DFT results

An O atom (bonded to 2 In and 2 Ga; 3.15 Å from the defect) at an O vacancy holding two H (charge 0; as two H on metals; the missing O was bonded to 2 In, 1 Ga and 1 Zn; nearest metals Ga at 2.1 Å, In at 2.2 Å, Zn at 2.3 Å, In at 2.5 Å and Zn at 3.2 Å) in amorphous InGaZnO4 was studied in DFT (r2SCAN) (remark: not checked against measurements; a learned potential made the glass; with the core hole its sign may differ), where its initial-state O 1s binding-energy shift (relative to its element's mean in the defect-free film) equals 0.39 eV and its initial-state O 1s binding-energy shift (relative to the same atom without the defect) equals 0.16 eV.
Within DFT (PBEsol), rutile TiO2 with 2 Sc for Ti and 1 O vacancy in 8 formula units (lowest arrangement found, (110) film clamped to the lattice of SnO2, space group Cm, the ideal rutile cell's axes a ≤ b) (remark: the same calculation in PBEsol on the r2SCAN+rVV10 structure missed its lab check; for one orientation of the dopants) is found to have an optical permittivity along a of 5.62, an optical permittivity along b of 5.66 and an optical permittivity along c of 6.37.
gaseous PCl2(NHtBu) (name: (tert-butylamino)dichlorophosphine) was studied in binary-encounter-Bethe (BEB) theory on Hartree-Fock orbitals with an ωB97M-V threshold (remark: not checked against measurements), where its peak total electron-impact ionization cross section equals 21.3 Å² and its electron energy at the peak of the ionization cross section equals 74 eV.
wurtzite Al0.75Sc0.25N with La on 16.7% of the cation sites ((0001) film at -2% biaxial strain, one quasi-random Al28Sc12La8N48 cell) was studied in DFT-LDA (remark: not checked against measurements), where its lattice constant a equals 3.273 Å and its lattice constant c equals 5.251 Å.
C at the 22° (10 -9 -1 7)/(5 -11 6 7) asymmetric GB in hcp Ru (lowest-energy configuration found, 1.69 solute atoms/nm²) was studied in LAK + Landauer transport (remark: the same calculation in r2SCAN missed its lab check on pure metals' clean boundaries; the solute changed the boundary's structure), where its specific resistance added to the clean boundary's equals -0.019 fΩ m², its specific resistance equals 0.645 fΩ m², its mean electron reflection probability (incident from the (10 -9 -1 7) grain) equals 50.1 %, its mean electron reflection probability (incident from the (5 -11 6 7) grain) equals 51.2 % and its Landauer conductance per area equals 0.7856 ×10¹⁵ S/m².
Within PBEsol on r2SCAN+rVV10 geometries, perovskite-structured PbTiO3 ((001)-oriented film under -3% biaxial strain, space group P4mm, pseudocubic setting with a ≤ b) (remark: this method missed its lab check; functionals give different forms of the perovskite cell) is found to have an optical permittivity along a of 7.22, an optical permittivity along b of 7.22 and an optical permittivity along c of 6.66.
the gas-phase dissociation GaHMe⁺ → GaH⁺ + CH3 was studied in ωB97M-V//ωB97X-D3(BJ) (remark: not checked against measurements), where its dissociation energy at 0 K equals 3.50 eV.
B–O bond cleavage in B(OH)2-OB(OH)2 (a cluster model of B2O3) by OH⁻ in aqueous solution (associative pathway, 3 additional explicit waters, etchant concentration 1 mol/L) was studied in LC-ωPBE-D3(BJ)/SMD//B3LYP-D4 (remark: this method missed its lab check), where its Gibbs energy of the reactant complex relative to the separated reactants (25 °C) equals -8.7 kJ/mol, its Gibbs energy of the first transition state relative to the separated reactants (B-O forms and H transfer, 25 °C) equals 28.3 kJ/mol, its Gibbs energy of the intermediate relative to the separated reactants (adduct, 25 °C) equals -22.2 kJ/mol, its Gibbs energy of the second transition state relative to the separated reactants (B-O breaks, 25 °C) equals 25.6 kJ/mol and its Gibbs energy of the product complex relative to the separated reactants (25 °C) equals -19.1 kJ/mol.
Within B2GP-PLYP-D3(BJ)//ωB97X-D3(BJ), gaseous SbClBr2 (name: dibromochloroantimony) (remark: not checked against measurements; an electronic state is unsure) is found to have a vertical electron affinity of 0.55 eV.
Heusler Cu2HfAl (structure optimized with r2SCAN) was studied in DFT (PBEsol), where its mean Fermi velocity equals 7.67 ×10⁵ m/s.
the coherent interface of C54 TiSi2(001) with Al-terminated α-Al2O3(0001) (1:1 surface cell match, 0.1° rotation, Al2O3 strained by 0.4% and -0.2%, a < b < c setting) was studied in RPBE (remark: the same calculation in r2SCAN missed its lab check; an idealized interface; a lower structure may exist; the interface was relaxed in a higher electronic state), where its work of adhesion equals 0.66 J/m² and its work of separation (each face keeping its interfacial atoms) equals 1.02 J/m².
Within DFT-LDA, antipolar orthorhombic (Pbca) ZrO2 with Y on 3.12% of the cation sites and F on 1.56% of the anion sites (stress-free, one quasi-random Zr31YO63F cell) (remark: not checked against measurements) is found to have an energy relative to the polar Pca21 phase of -12.0 meV per formula unit.
SiBr2I2 on the Si-terminated (10-12) surface of TaSi2 was studied in r2SCAN+rVV10//rev-vdW-DF2 (remark: the same calculation in rev-vdW-DF2 missed its lab check on binding energies), where its harmonic free energy of adsorption at 10 Pa (200 °C) equals 0.72 eV, its harmonic free energy of adsorption at 10 Pa (300 °C) equals 0.99 eV and its harmonic free energy of adsorption at 10 Pa (400 °C) equals 1.25 eV.
Within hybrid DFT (HSE06), Gd-doped wurtzite AlN with Gd on 4.17% of cation sites (fully relaxed Al46Gd2N48 supercell, one special quasi-random structure) is found to have a longitudinal sound speed along c at open circuit of 10.30 km/s.
Within r2SCAN-D4//ωB97X-D3(BJ), the gas-phase dissociative ionization e⁻ + GaF3(NHMe2) → GaF3⁺ + HNMe2 + 2 e⁻ (remark: not checked against measurements) is found to have a thermochemical threshold energy at 0 K of 15.34 eV.
Within ωB97M-V without VV10//ωB97X-D3(BJ), gaseous BaCl (name: barium monochloride) (remark: not checked against measurements) is found to have a mean static electronic polarizability of 37.4 Å³.
Within PBE0-D3(BJ), the gas-phase reaction Mo(NEt2)5 → Mo(NEt2)4 + NEt2 (remark: not checked against measurements) is found to have a bond dissociation enthalpy at 298 K of 81.2 kJ/mol and a reaction entropy at 298 K and 1 bar of 241 J/(mol K).
the aqueous cleavage of the Ge-O bond of Ge(OH)3-OSi(OH)3 (a cluster model of SiGe's oxide) by HF with H3O⁺ (3 further explicit waters, etchant at 1 mol/L, its parts already together, associative path) was studied in LC-ωPBE-D3(BJ)/SMD//B3LYP-D4 (remark: this method missed its lab check; the change with temperature is unreliable), where its log10 of the Eyring rate per bond in s⁻¹ (80 °C, 1 mol/L of preassociated etchant) equals 5.6.
Within DFT (r2SCAN), the jump of one host Co atom into a neighboring Co vacancy in cubic CoSi in P2_13 (migration path of 2.7 Å, initial-to-final site vector (0.21, -0.29, 0.5) in crystal coordinates) (remark: not checked against measurements) is found to have an energy barrier of 3.40 eV.
The reaction N-HfCl(NH2)2* + NH3 → N-Hf(NH2)3* + HCl (co-reactant's ligand exchange; following N-H* + HfCl4 → N-HfCl3* + HCl and then N-HfCl3* + NH3 → N-HfCl2(NH2)* + HCl and then N-HfCl2(NH2)* + NH3 → N-HfCl(NH2)2* + HCl; the grafted Hf is bonded to one N and three NH2 of the surface) on β-Si3N4(0001) terminated with 6.0 NH2 and 6.0 NH groups per nm² (1.50 nm² surface cell) was studied in ωB97M-V//r2SCAN+rVV10 (remark: r2SCAN+rVV10 missed its lab check on barriers), where its activation barrier (from the adsorbed state) equals 0.82 eV, its transition-state energy (relative to the separated reactants) equals 0.35 eV, its reverse barrier (from an intermediate) equals 0.81 eV and its overall barrier (largest rise from any state to a later one, desorption included) equals 2.07 eV.
Within HSE06+rVV10 on r2SCAN+rVV10 geometries, one Au atom on free-standing 1L 1H-MoS2 with a 21.8°-misoriented 5-7 tilt boundary with Mo-Mo bonds (adatom binding site, substrate supercell of 120 atoms) (remark: the cell has a second, opposite boundary) is found to have a highest filled level relative to the vacuum (on the atom's side) of -5.66 eV and a lowest empty level relative to the vacuum (on the atom's side) of -5.04 eV.
Mg-doped polar orthorhombic HfO2 (Pca2₁) with Mg on 3.12% of cation sites and charge-compensating vacancies on 1.56% of O sites (+2% biaxial strain relative to the polar phase's (111) plane, lowest-energy orientation for this phase, one Hf31MgO63 SQS cell) was studied in HSE06 on r2SCAN+rVV10 geometries (remark: not checked against measurements), where its computed band gap (counting any defect levels) equals 5.37 eV.
the reaction CHFCl(g) + e⁻ → CFCl⁺(g) + H(g) + 2e⁻ was studied in ωB97M-V//ωB97X-D3(BJ) (remark: not checked against measurements), where its thermochemical threshold energy at 0 K equals 13.28 eV.
The (111) surface of ZrC in Fm-3m (16.3 Å slab, relaxed in the 1×1 cell, cut between atomic planes 1.36 Å apart, with Zr outermost on one side and C on the other, on the side cut with Zr outermost, for the outermost Zr atom) was studied in DFT (r2SCAN) (remark: may depend on the slab's thickness; r2SCAN probably overstates the clean faces' magnetism), where its outward displacement from the bulk site equals -0.13 Å, its lateral displacement from the bulk site equals 0.00 Å, its Bader charge equals 1.26 e, its shortest Zr-C distance equals 2.243 Å and its atomic magnetic moment equals 0.44 μB.
the gas-phase reaction CH3CH2CH2N(CH3)CH3 → HN(CH3)2 + CH3CHCH2 was studied in RPBE//PBE0-D3(BJ) (remark: the same calculation in ωB97M-V missed its lab check on main-group barriers), where its activation enthalpy at 298 K (one step) equals 255.4 kJ/mol.
the elementary step CHCHCHCHCCHC* + O* → CCHCHCHCCHC* + OH* on Rh(111) was studied in rev-vdW-DF2 (remark: not checked against measurements), where its reaction energy (each species adsorbed separately) equals 0.11 eV.
TiO2 in the rutile structure ((100) film clamped to the lattice of RhO2, space group Pnn2, the ideal rutile cell's axes) was studied in r2SCAN+rVV10 (remark: not checked against measurements), where its lattice constant a equals 4.565 Å, its lattice constant b equals 4.472 Å, its lattice constant c equals 3.085 Å and its volume per formula unit equals 31.49 Å³.
SiMe4 adsorbed on dried amorphous SiO2, with strained, exposed Si and 1.4 free OH per nm² (molecular adsorbate, areal density 0.69 nm⁻²) was studied in RPBE-D3//r2SCAN+rVV10 (remark: the same calculation in r2SCAN+rVV10 missed its lab check; one small patch, and a learned potential made the glass; the surface is metastable, as it has a lower form), where its adsorption energy (negative if bound) equals -0.45 eV.
the reaction CHNH2* → CNH2* + H* on N/Ti-terminated TiN(100) was studied in r2SCAN+rVV10//rev-vdW-DF2 (remark: the same calculation in rev-vdW-DF2 missed its lab check), where its activation barrier from the adsorbed reactant equals 1.35 eV.
Within r2SCAN+rVV10, a substrate-free Hf0.5Zr0.5O2 film 6 cation layers thick, cut parallel to the (110) plane of the tetragonal P42/nmc crystal (indexed on a 3.6 × 3.6 × 5.2 Å cell, Hf and Zr in alternate planes, in-plane lattice relaxed, with areas as cut, bare) (remark: not checked against measurements) is found to have a mean bond length of O bound to 2 cations (at the surface) of 2.03 Å, a mean Bader charge of O bound to 2 cations (at the surface) of -1.27 e, a mean bond length of O bound to 4 cations (at the surface) of 2.23 Å and a mean Bader charge of O bound to 4 cations (at the surface) of -1.33 e.
Within PBEsol (partly with r2SCAN force constants) + T-matrix and Boltzmann transport, a Mo_In center in InP (defect density 1e20 cm-3, +1 charge state, 2 unpaired spins, electron-phonon scattering not included) (remark: the same calculation in r2SCAN missed its lab check on dopants that give free carriers; leaves out scattering by the defect's spin or reorientation) is found to have a mean phonon-defect scattering rate from the mass change alone (0.5 THz) of 0.0016 ns⁻¹, a mean phonon-defect scattering rate from the mass change alone (1 THz) of 0.039 ns⁻¹, a mean phonon-defect scattering rate from the mass change alone (1.5 THz) of 0.49 ns⁻¹, a mean phonon-defect scattering rate from the mass change alone (2 THz) of 3.4 ns⁻¹ and a mean phonon-defect scattering rate from the mass change alone (3 THz) of 0.77 ns⁻¹.
An In atom (bonded to 6 O; 3.91 Å from the defect) at an O vacancy (charge +2; the missing O was bonded to 3 In; nearest metals In at 2.1 Å, In at 2.1 Å, In at 2.3 Å, In at 3.5 Å and In at 3.6 Å) in amorphous-phase In2O3 was studied in DFT (r2SCAN) (remark: such values missed their lab check, which had only other elements; a learned potential made the glass; includes a lasting rearrangement of the glass), where its quadrupole coupling C_Q of ¹¹⁵In equals 214 MHz and its field-gradient asymmetry η equals 0.40.